Formula, Space group, System, Method, Remark, Result
gas-phase fragmentation [TaF(OH)]⁺ → [TaF]⁺ + OH, -, -, ωB97M-V//ωB97X-D3(BJ), not checked against measurements, dissociation energy at 0 K 5.77 eV
breaking of the Si-N bond by F⁻(aq) in silicon nitride modeled as the cluster Si(NH2)3-NHSiH3, -, "3 further explicit waters, etchant at 1 mol/L, associative path", DLPNO-CCSD(T)/CBS//B3LYP-D4 plus ωB97M-V/SMD solvation, this method missed its lab check; ωB97M-V's Si-N barriers are far below those from measured etch rates, "Gibbs energy barrier at 25 °C (largest rise from the reactants or any minimum reached first) 92.0 kJ/mol; log10 of the Eyring rate per bond in s⁻¹ (25 °C, 1 mol/L of etchant) -3.3"
bare α-Al2O3(0001), -, "reaction AlCl3* + PMe3(g) → AlCl3(PMe3)* at a top Al atom (originally bonded to 3 O), 1.37 nm² cell", r²SCAN+rVV10, not checked against measurements; a state may be metastable, reaction energy of the ligand's uptake 1.08 eV
oxygen ingress at the Co/Si-terminated (100) face of CoSi, -, "1.3 O atoms/nm², from its most stable site up to 2.15 Å deep to that 2.15 to 4.3 Å deep", r²SCAN+rVV10 on rescaled rev-vdW-DF2 geometries, not checked against measurements; the slab may have a lower magnetic state; a lower route may have been missed, overall barrier (without zero-point energy) 1.63 eV
Ir (fcc) sigma-7 (321)[-111] symmetric tilt grain boundary with Ti solute, -, one solute atom per 0.83 nm², r²SCAN, only its sign was checked against measurements, Rice-Wang change in the work of separation per solute atom (negative if embrittling) (solute left where the cleavage finds it) 0.25 eV; change in the work of separation per area (solute left where the cleavage finds it) 0.05 J/m²
reaction N(CH3)2* → CH3NCH2* + H* on Si-terminated tetragonal MoSi2(112) precovered with 1.6 N(CH3)2 per nm², -, 1.24 nm² cell, rev-vdW-DF2, this method missed its lab check on clean surfaces' barriers, "activation barrier from the adsorbed reactant 1.16 eV; reverse activation barrier from the separately adsorbed products 0.83 eV; energy of the transition state less that on the clean surface, both relative to the gas 0.15 eV"
clean Ru(0001) surface, -, "surface Ru atom (bonded to 9 Ru, and to O and C of the adsorbate; level with the adsorbate-free surface's top heavy atom; one of 3 alike) beside intact adsorbed tricarbonyl(1,3-cyclohexadiene)ruthenium, coverage 0.99 per nm²", RPBE ΔSCF on r²SCAN+rVV10 geometries, "its lab check passed, but had no case like this; at best metastable, as a reacted form is lower", "core-level Ru 3d5/2 binding energy (from the Fermi level, calibrated to one measured line) 279.94 eV; core-level Ru 3d5/2 binding-energy shift (relative to the substrate's own line) -0.06 eV"
the gas-phase dissociative electron attachment e⁻ + NEt2 → CH3CHNCH2CH3 + H⁻, -, parent molecule: diethylaminyl radical, PBE0-D3(BJ)//ωB97X-D3(BJ), not checked against measurements, thermochemical threshold energy at 0 K 0.77 eV
gas-phase dissociative electron attachment e⁻ + CrO2Me2 → Cr(O)Me2 + O⁻, -, -, B2GP-PLYP-D3(BJ)//ωB97X-D3(BJ), not checked against measurements; the double hybrid and the other functionals disagree; spin-contaminated, thermochemical threshold energy at 0 K 4.98 eV
reactant complex (RC) for the abstraction SiH(CH3)3(g) + O(g) → Si(CH3)3(g) + OH(g), -, triplet, ωB97M-V//ωB97X-D3(BJ), not checked against measurements, enthalpy at 298 K relative to the separated reactants -6.4 kJ/mol
wurtzite AlN with 25% Mg and 25% Si on the cation sublattice, -, "stress-free, one quasi-random Al24Mg12Si12N48 cell", r²SCAN+rVV10, -, static permittivity perpendicular to c (at fixed strain) 8.25; static permittivity along c (at fixed strain) 9.44
amorphous SiO2 with 4.1 Si-CH3 per nm², -, "recoil ejection of O from the surface, kick along the outward normal to the O atom, which has 2 O-Si bonds to the surface and lies 1.86 Å below the highest atom, 1.45 nm² cell at 0 K, one trajectory after a recoil of 10.5 eV", r²SCAN molecular dynamics, a learned potential made the glass, force pulling the O back (at 86.98 fs) 0.03 eV/Å; force pulling the O back (at 107.98 fs) 0.04 eV/Å; force pulling the O back (at 127.48 fs) 0.01 eV/Å
(0001) surface of β-Si3N4 bearing 6.0 NH2 and 6.0 NH per square nanometer, -, "band of the Si-N stretch of NH bonded to Hf and Si (mixed with the motion of the slab's own bonds; one mode per cell) at the reacting site after the step N-H* + HfCp(NMe2)3 → N-Hf(C5H5)(NMe2)2* + HNMe2, 1.5 nm² cell", PBEsol, "not checked against measurements; the product may have lower forms; rough, from few k-points", "infrared intensity (per cell, summed over both in-plane directions) 60 km/mol"
"a-InGaZnO4 (low density, 5.53 g/cc)", -, "In atom (bonded to 6 O; to 5 O without the defect; 2.70 Å from the defect) at interstitial H (charge -1; as a hydroxyl; nearest metals In at 2.5 Å, In at 2.7 Å, Zn at 2.7 Å, In at 2.7 Å and In at 2.9 Å)", r²SCAN, "not checked against measurements; a learned potential made the glass; metals trap two of the electrons, and in HSE06 such forms are almost never as stable as charge +1; includes a lasting rearrangement of the glass; without the cell's charged background, about 0.2 eV higher per unit of positive charge; with the core hole its sign may differ", initial-state In 1s binding-energy shift (relative to its element's mean in the defect-free film) -0.49 eV; initial-state In 1s binding-energy shift (relative to the same atom without the defect) -0.15 eV
B at the Σ7 (321)[-111] symmetric tilt grain boundary in bcc W, -, "interstitial, 1.06 solute atoms per nm²", PBEsol + spin-orbit coupling + Landauer transport, the same calculation in r2SCAN missed its lab check on pure metals' clean boundaries; may not be converged, specific resistance added to the clean boundary's 0.020 fΩ m²; specific resistance 1.30 fΩ m²; mean electron reflection probability 50.2 %; Landauer conductance per area 0.3869 ×10¹⁵ S/m²
Sn6Zn3Ca2, "Cmcm, #63", "r2SCAN structure, axes c < a < b", HSE06, -, mean Fermi velocity 7.73 ×10⁵ m/s
the gas-phase dissociative electron attachment e⁻ + InMe3(CO) → InMe2(CO)⁻ + CH3, -, -, CCSD(T)//ωB97X-D3(BJ), not checked against measurements, thermochemical threshold energy at 0 K 1.53 eV
NC(O)O* → NCO* + O* on Cu(111), -, -, rev-vdW-DF2, this method missed its lab check, activation barrier from the adsorbed reactant 0.26 eV
amorphous HfO2 with 6.7 OH per nm², -, "(1-ethyl-1,4-cyclohexadiene)(ethylbenzene)ruthenium adsorbed, 1.19 nm² cell", transition-state theory on ωB97M-V//r²SCAN+rVV10, not checked against measurements; crowded by its periodic images; one patch of a glass that a learned potential made, Arrhenius activation energy of molecular desorption (250 °C) 1.43 eV; log10 of the rate constant of molecular desorption in s⁻¹ (150 °C) 1.8; log10 of the rate constant of molecular desorption in s⁻¹ (250 °C) 5.1; log10 of the rate constant of molecular desorption in s⁻¹ (350 °C) 7.3; log10 of the rate constant of molecular desorption in s⁻¹ (450 °C) 8.9
bare Mo(110) surface, -, "ordered monolayer of the carboxylic acid C9H18O2 (R-COOH → RCOO* + ½ H2, R = octyl), 3.58 molecules per nm², 1 per cell", rev-vdW-DF2, "this kind of calculation missed its lab check; such changes were mostly too negative; a carboxylate has bent over, and binds through its carbon too", change in work function on coating -0.93 eV
D019 MoRh3, P63/mmc, r2SCAN structure, PBEsol, -, ballistic conductance per area (across the (0001) plane) 0.848 ×10¹⁵ S/m²; ballistic conductance per area (across the (10-10) plane) 0.754 ×10¹⁵ S/m²; ballistic conductance per area (across the (11-20) plane) 0.759 ×10¹⁵ S/m²; ballistic conductance per area (across the (10-11) plane) 0.879 ×10¹⁵ S/m²
"indium gallium oxide (amorphous, 1 In per 5 Ga)", -, "O atom (neighbours Ga at 1.89 Å (which has 4 O), Ga at 1.96 Å (5 O), Ga at 2.07 Å (5 O); 2.37 Å from the defect) at an O vacancy (charge +1; the missing O was bonded to 3 Ga; nearest metals Ga at 1.5 Å, Ga at 1.9 Å, Ga at 2.1 Å, Ga at 3.2 Å and Ga at 3.5 Å)", LAK on r²SCAN geometries, not checked against measurements; a learned potential made the glass; this form is never the stable one in HSE06, isotropic ¹⁷O hyperfine coupling -67.0 MHz; principal ¹⁷O hyperfine value (smallest in size) -51.4 MHz; principal ¹⁷O hyperfine value (middle in size) -52.0 MHz; principal ¹⁷O hyperfine value (largest in size) -97.7 MHz
Σ21 (4-21)[11-2] symmetric tilt grain boundary in rock-salt TiN, -, -, RPBE, not checked against measurements, work of separation 2.11 J/m²
complexation reaction [Cr(H2O)6]³⁺ + C2H8N2 = [Cr(C2H8N2)(H2O)4]³⁺ + 2 H2O in water, -, "ligand, in any protonation state: ethylenediamine", PBE0-D3(BJ)/SMD//B3LYP-D4 with 12 explicit outer waters, the same calculation in ωB97M-V/SMD missed its lab check; the method's mean absolute error on like measurements is 2.2 log units; a structure keeps a stray imaginary mode, log10 of the binding constant at 25 °C 12.3
the gas-phase dissociative ionization e⁻ + SnH3Br → SnH2Br⁺ + H + 2 e⁻, -, -, CCSD(T)//ωB97X-D3(BJ), not checked against measurements, thermochemical threshold energy at 0 K 10.87 eV
gallium monoarsenide, -, "interstitial aluminum atom (Al_i), charge +3, no free-carrier scattering, 1e20 defects/cm³", PBEsol (partly with r²SCAN force constants) + T-matrix and Boltzmann transport, the same calculation in r2SCAN missed its lab check on dopants that give free carriers; the defect's scattering is probably a little low, lattice thermal conductivity at 300 K (free paths limited by boundaries to 20 nm) 4.32 W/(m K); lattice thermal conductivity at 300 K (free paths limited by boundaries to 100 nm) 8.02 W/(m K); lattice thermal conductivity at 300 K (free paths limited by boundaries to 1000 nm) 14.7 W/(m K)
AlOs, "Pm-3m, #221", "B bound to the Al vacancy, B next to 8 Os and 6 Al", PBEsol on rescaled r²SCAN geometries, "not checked against measurements; the lone vacancy reconstructs, with one Os atom moved from its own site to a site of Al", "binding energy of interstitial B to the vacancy (positive if they attract, without zero-point energy) 2.26 eV; binding energy of interstitial B to the vacancy (positive if they attract, with zero-point energy from r2SCAN) 2.36 eV"
ZrO2, P42/nmc, interstitial Mo, r²SCAN with HSE06 band edges, a lower state may be missing; an unsure finite-size correction; such peaks were too low in GaN, emission peak if radiative (electron capture at charge +3) 2.31 eV
Rb + Mo system (two neutral atoms in free space), -, lowest electronic state found, scalar-relativistic r²SCAN, the basis may hold a barely bound electron too tightly, highest occupied orbital energy (0.35 Å apart) -1.00 eV
gaseous MoCl5(OMe2), -, name: pentachloro(dimethyl ether)molybdenum, ωB97M-V without VV10//ωB97X-D3(BJ), not checked against measurements, mean static electronic polarizability 23.3 Å³
B + Fe system (two neutral atoms in free space), -, "lowest electronic state found, head-on collision, by centre-of-mass energy", scalar-relativistic ωB97M-V, not checked against measurements, distance of closest approach (at 1000 eV) 0.3129 Å; distance of closest approach (at 3000 eV) 0.1919 Å
gaseous ZrCpH, -, name: (cyclopentadienyl)hydridozirconium, ωB97M-V//ωB97X-D3(BJ), -, change in the cation's energy on relaxing from the neutral's geometry -0.18 eV